First-principles data

| formula | space group | functional | remark | result | experiment |
|---|---|---|---|---|---|
| AlWReO8 | P3m1 | NEVPT2 | - | Cr³⁺ ⁴T2 band energy 1.93 eV; position of the Cr³⁺ ⁴T_1(⁴F) absorption band 2.92 eV | - |
| NiRhSb2Te2 | #6 | r2SCAN meta-GGA | - | crystal density 8.05 g/cm3; atomisation energy per atom 3.65 eV atom⁻¹; DOS at the Fermi level 0.428 per eV per atom | - |
| 20 µm, 2×10¹⁵ cm⁻³ doped 3C-AlN drift region | - | VASP (mBJ) | - | V_BR 6640 V; E_crit 3.75 MV/cm; E(α_n = 10⁴ cm⁻¹) 3.99 MV/cm; electron drift velocity at the breakdown field 0.970 10⁷ cm/s | - |
| copper zinc telluride CuZn3Te4 | #215 | DFT (PBE) | - | V/N 28.4 Å3/atom | - |
| potassium lithium iridium silicide KLiIr4Si4 | #123 | DFT (PBE) | - | crystal density 8.26 g/cm3; atomisation energy per atom 5.59 eV atom⁻¹; DOS at the Fermi level 0.18 per eV per atom | - |
| MoTe2 grown at 800 °C (anion share 0.35) with Zr at a doping level of 10^16.48 cm⁻³ | - | VASP (PBEsol) | in holes, at the solubility limit | log10 of the doping limit in cm⁻³ 19.06 | - |
| surface of H2N-Si-Si-H dimer units | - | Quantum ESPRESSO (PBE, equivalent core) | - | ΔE_B(N 1s) 0.00 eV; left-atom Si 2p core level shift 0.70 eV; Si 2p CLS (right atom) 0.25 eV | - |
| sodium tin chloride Na2SnCl6 | #148 | r²SCAN+rVV10 | - | total magnetic moment per atom 0.00 μ_B/atom | - |
| TiPt8 intermetallic | #139 | r2SCAN meta-GGA | - | heat of formation -0.49 eV atom⁻¹ | - |
| tetragonal CaSiO3 perovskite | #140 | r2SCAN meta-GGA | - | heat of formation -3.08 eV atom⁻¹ | CaSiO3 (pseudowollastonite (α)): formation enthalpy = -377.4 kcal/mol (298 K) |
| rubidium cobalt oxide RbCoO2 | #166 | r²SCAN+rVV10 | - | heat of formation -1.34 eV atom⁻¹ | - |
| HO-Si(O)(O)-O-Si-Br dimer configuration at ε = +0.5% | - | VASP (PBE, half hole) | - | ΔE_B(O 1s) 0.88 eV; Si 2p CLS (right atom) 1.60 eV | - |